[r²SCAN] ScPO4 (scandium orthophosphate) (No. 186): vibrational Helmholtz energy A_vib at 50 K = 88 meV atom⁻¹, vibrational Helmholtz energy A_vib at 100 K = 85 meV atom⁻¹, vibrational Helmholtz energy A_vib at 200 K = 73 meV atom⁻¹, vibrational Helmholtz energy A_vib at 298 K = 55 meV atom⁻¹, vibrational Helmholtz energy A_vib at 600 K = -33 meV atom⁻¹, vibrational Helmholtz energy A_vib at 1000 K = -201 meV atom⁻¹
[r²SCAN] Dy2Pd2Cd (No. 127): vibrational Helmholtz energy A_vib at 50 K = 16 meV atom⁻¹, vibrational Helmholtz energy A_vib at 100 K = 8 meV atom⁻¹, vibrational Helmholtz energy A_vib at 200 K = -24 meV atom⁻¹, vibrational Helmholtz energy A_vib at 298 K = -67 meV atom⁻¹, vibrational Helmholtz energy A_vib at 600 K = -244 meV atom⁻¹, vibrational Helmholtz energy A_vib at 1000 K = -540 meV atom⁻¹
[r²SCAN] SrGe(PO4)2 (C2/c): vibrational Helmholtz energy A_vib at 50 K = 93 meV atom⁻¹, vibrational Helmholtz energy A_vib at 100 K = 92 meV atom⁻¹, vibrational Helmholtz energy A_vib at 200 K = 84 meV atom⁻¹, vibrational Helmholtz energy A_vib at 298 K = 71 meV atom⁻¹, vibrational Helmholtz energy A_vib at 600 K = -1 meV atom⁻¹, vibrational Helmholtz energy A_vib at 1000 K = -147 meV atom⁻¹
[r2SCAN+rVV10] CuGa2Cl8 (P21/c): vibrational Helmholtz energy A_vib at 50 K = 32 meV atom⁻¹, vibrational Helmholtz energy A_vib at 100 K = 26 meV atom⁻¹, vibrational Helmholtz energy A_vib at 200 K = 4 meV atom⁻¹, vibrational Helmholtz energy A_vib at 298 K = -29 meV atom⁻¹, vibrational Helmholtz energy A_vib at 600 K = -172 meV atom⁻¹, vibrational Helmholtz energy A_vib at 1000 K = -421 meV atom⁻¹
[r²SCAN] ScTiSbO6 (P-31c): vibrational Helmholtz energy A_vib at 50 K = 73 meV atom⁻¹, vibrational Helmholtz energy A_vib at 100 K = 72 meV atom⁻¹, vibrational Helmholtz energy A_vib at 200 K = 65 meV atom⁻¹, vibrational Helmholtz energy A_vib at 298 K = 51 meV atom⁻¹, vibrational Helmholtz energy A_vib at 600 K = -25 meV atom⁻¹, vibrational Helmholtz energy A_vib at 1000 K = -180 meV atom⁻¹
[r2SCAN+rVV10] ordered Mg0.5Zn0.5Te (No. 31): vibrational Helmholtz energy A_vib at 50 K = 25 meV atom⁻¹, vibrational Helmholtz energy A_vib at 100 K = 19 meV atom⁻¹, vibrational Helmholtz energy A_vib at 200 K = -6 meV atom⁻¹, vibrational Helmholtz energy A_vib at 298 K = -42 meV atom⁻¹, vibrational Helmholtz energy A_vib at 600 K = -195 meV atom⁻¹, vibrational Helmholtz energy A_vib at 1000 K = -459 meV atom⁻¹
[r2SCAN+rVV10] Hg2SnSe4 (No. 82): vibrational Helmholtz energy A_vib at 50 K = 20 meV atom⁻¹, vibrational Helmholtz energy A_vib at 100 K = 12 meV atom⁻¹, vibrational Helmholtz energy A_vib at 200 K = -19 meV atom⁻¹, vibrational Helmholtz energy A_vib at 298 K = -60 meV atom⁻¹, vibrational Helmholtz energy A_vib at 600 K = -232 meV atom⁻¹, vibrational Helmholtz energy A_vib at 1000 K = -519 meV atom⁻¹
[r2SCAN+U] CrZrTaO6 (No. 102): vibrational Helmholtz energy A_vib at 50 K = 70 meV atom⁻¹, vibrational Helmholtz energy A_vib at 100 K = 69 meV atom⁻¹, vibrational Helmholtz energy A_vib at 200 K = 61 meV atom⁻¹, vibrational Helmholtz energy A_vib at 298 K = 47 meV atom⁻¹, vibrational Helmholtz energy A_vib at 600 K = -34 meV atom⁻¹, vibrational Helmholtz energy A_vib at 1000 K = -195 meV atom⁻¹
[r2SCAN+U] Fe3TiO6 (No. 1): vibrational Helmholtz energy A_vib at 50 K = 66 meV atom⁻¹, vibrational Helmholtz energy A_vib at 100 K = 65 meV atom⁻¹, vibrational Helmholtz energy A_vib at 200 K = 58 meV atom⁻¹, vibrational Helmholtz energy A_vib at 298 K = 44 meV atom⁻¹, vibrational Helmholtz energy A_vib at 600 K = -37 meV atom⁻¹, vibrational Helmholtz energy A_vib at 1000 K = -200 meV atom⁻¹
[r²SCAN] Cs3AsO4 (Pnma): vibrational Helmholtz energy A_vib at 50 K = 46 meV atom⁻¹, vibrational Helmholtz energy A_vib at 100 K = 40 meV atom⁻¹, vibrational Helmholtz energy A_vib at 200 K = 16 meV atom⁻¹, vibrational Helmholtz energy A_vib at 298 K = -16 meV atom⁻¹, vibrational Helmholtz energy A_vib at 600 K = -155 meV atom⁻¹, vibrational Helmholtz energy A_vib at 1000 K = -395 meV atom⁻¹
[r2SCAN+U] TiNbO4 (No. 12): vibrational Helmholtz energy A_vib at 50 K = 69 meV atom⁻¹, vibrational Helmholtz energy A_vib at 100 K = 68 meV atom⁻¹, vibrational Helmholtz energy A_vib at 200 K = 60 meV atom⁻¹, vibrational Helmholtz energy A_vib at 298 K = 45 meV atom⁻¹, vibrational Helmholtz energy A_vib at 600 K = -36 meV atom⁻¹, vibrational Helmholtz energy A_vib at 1000 K = -198 meV atom⁻¹
[r2SCAN+rVV10] 6H-rubidium magnesium chloride: vibrational Helmholtz energy A_vib at 50 K = 27 meV atom⁻¹, vibrational Helmholtz energy A_vib at 100 K = 22 meV atom⁻¹, vibrational Helmholtz energy A_vib at 200 K = -2 meV atom⁻¹, vibrational Helmholtz energy A_vib at 298 K = -36 meV atom⁻¹, vibrational Helmholtz energy A_vib at 600 K = -184 meV atom⁻¹, vibrational Helmholtz energy A_vib at 1000 K = -441 meV atom⁻¹
[r²SCAN] AgPtAsO6 (No. 163): vibrational Helmholtz energy A_vib at 50 K = 70 meV atom⁻¹, vibrational Helmholtz energy A_vib at 100 K = 69 meV atom⁻¹, vibrational Helmholtz energy A_vib at 200 K = 60 meV atom⁻¹, vibrational Helmholtz energy A_vib at 298 K = 45 meV atom⁻¹, vibrational Helmholtz energy A_vib at 600 K = -38 meV atom⁻¹, vibrational Helmholtz energy A_vib at 1000 K = -203 meV atom⁻¹
[r2SCAN+rVV10] Bi2Sn3Se6 (No. 166): vibrational Helmholtz energy A_vib at 50 K = 16 meV atom⁻¹, vibrational Helmholtz energy A_vib at 100 K = 8 meV atom⁻¹, vibrational Helmholtz energy A_vib at 200 K = -23 meV atom⁻¹, vibrational Helmholtz energy A_vib at 298 K = -65 meV atom⁻¹, vibrational Helmholtz energy A_vib at 600 K = -241 meV atom⁻¹, vibrational Helmholtz energy A_vib at 1000 K = -535 meV atom⁻¹
[r²SCAN] SrIn2 (No. 194): vibrational Helmholtz energy A_vib at 50 K = 18 meV atom⁻¹, vibrational Helmholtz energy A_vib at 100 K = 11 meV atom⁻¹, vibrational Helmholtz energy A_vib at 200 K = -18 meV atom⁻¹, vibrational Helmholtz energy A_vib at 298 K = -59 meV atom⁻¹, vibrational Helmholtz energy A_vib at 600 K = -229 meV atom⁻¹, vibrational Helmholtz energy A_vib at 1000 K = -514 meV atom⁻¹
[r2SCAN+U+rVV10] Tl2Mn3Cl8 (C2/m): vibrational Helmholtz energy A_vib at 50 K = 24 meV atom⁻¹, vibrational Helmholtz energy A_vib at 100 K = 17 meV atom⁻¹, vibrational Helmholtz energy A_vib at 200 K = -8 meV atom⁻¹, vibrational Helmholtz energy A_vib at 298 K = -45 meV atom⁻¹, vibrational Helmholtz energy A_vib at 600 K = -202 meV atom⁻¹, vibrational Helmholtz energy A_vib at 1000 K = -470 meV atom⁻¹
[r²SCAN] In3PO4 (No. 173): vibrational Helmholtz energy A_vib at 50 K = 60 meV atom⁻¹, vibrational Helmholtz energy A_vib at 100 K = 55 meV atom⁻¹, vibrational Helmholtz energy A_vib at 200 K = 35 meV atom⁻¹, vibrational Helmholtz energy A_vib at 298 K = 8 meV atom⁻¹, vibrational Helmholtz energy A_vib at 600 K = -114 meV atom⁻¹, vibrational Helmholtz energy A_vib at 1000 K = -331 meV atom⁻¹
[r²SCAN] La2Ni2Zn (No. 71): vibrational Helmholtz energy A_vib at 50 K = 18 meV atom⁻¹, vibrational Helmholtz energy A_vib at 100 K = 11 meV atom⁻¹, vibrational Helmholtz energy A_vib at 200 K = -18 meV atom⁻¹, vibrational Helmholtz energy A_vib at 298 K = -59 meV atom⁻¹, vibrational Helmholtz energy A_vib at 600 K = -229 meV atom⁻¹, vibrational Helmholtz energy A_vib at 1000 K = -514 meV atom⁻¹
[r2SCAN+U] NiSnO3 (nickel stannate) (No. 161): vibrational Helmholtz energy A_vib at 50 K = 68 meV atom⁻¹, vibrational Helmholtz energy A_vib at 100 K = 67 meV atom⁻¹, vibrational Helmholtz energy A_vib at 200 K = 59 meV atom⁻¹, vibrational Helmholtz energy A_vib at 298 K = 45 meV atom⁻¹, vibrational Helmholtz energy A_vib at 600 K = -36 meV atom⁻¹, vibrational Helmholtz energy A_vib at 1000 K = -198 meV atom⁻¹
[r²SCAN] ScPtIn (No. 189): vibrational Helmholtz energy A_vib at 50 K = 23 meV atom⁻¹, vibrational Helmholtz energy A_vib at 100 K = 18 meV atom⁻¹, vibrational Helmholtz energy A_vib at 200 K = -7 meV atom⁻¹, vibrational Helmholtz energy A_vib at 298 K = -42 meV atom⁻¹, vibrational Helmholtz energy A_vib at 600 K = -196 meV atom⁻¹, vibrational Helmholtz energy A_vib at 1000 K = -459 meV atom⁻¹
[r²SCAN] monoclinic europia: vibrational Helmholtz energy A_vib at 50 K = 48 meV atom⁻¹, vibrational Helmholtz energy A_vib at 100 K = 45 meV atom⁻¹, vibrational Helmholtz energy A_vib at 200 K = 32 meV atom⁻¹, vibrational Helmholtz energy A_vib at 298 K = 10 meV atom⁻¹, vibrational Helmholtz energy A_vib at 600 K = -99 meV atom⁻¹, vibrational Helmholtz energy A_vib at 1000 K = -300 meV atom⁻¹
[r2SCAN+U] CoMnTeO6 (P42nm): vibrational Helmholtz energy A_vib at 50 K = 74 meV atom⁻¹, vibrational Helmholtz energy A_vib at 100 K = 74 meV atom⁻¹, vibrational Helmholtz energy A_vib at 200 K = 68 meV atom⁻¹, vibrational Helmholtz energy A_vib at 298 K = 55 meV atom⁻¹, vibrational Helmholtz energy A_vib at 600 K = -19 meV atom⁻¹, vibrational Helmholtz energy A_vib at 1000 K = -171 meV atom⁻¹
[r2SCAN+U] Ba2CaCuCr2F14 (C2/c): vibrational Helmholtz energy A_vib at 50 K = 50 meV atom⁻¹, vibrational Helmholtz energy A_vib at 100 K = 48 meV atom⁻¹, vibrational Helmholtz energy A_vib at 200 K = 35 meV atom⁻¹, vibrational Helmholtz energy A_vib at 298 K = 13 meV atom⁻¹, vibrational Helmholtz energy A_vib at 600 K = -93 meV atom⁻¹, vibrational Helmholtz energy A_vib at 1000 K = -290 meV atom⁻¹
[r²SCAN] BaPdO2 (No. 63): vibrational Helmholtz energy A_vib at 50 K = 50 meV atom⁻¹, vibrational Helmholtz energy A_vib at 100 K = 46 meV atom⁻¹, vibrational Helmholtz energy A_vib at 200 K = 32 meV atom⁻¹, vibrational Helmholtz energy A_vib at 298 K = 8 meV atom⁻¹, vibrational Helmholtz energy A_vib at 600 K = -104 meV atom⁻¹, vibrational Helmholtz energy A_vib at 1000 K = -309 meV atom⁻¹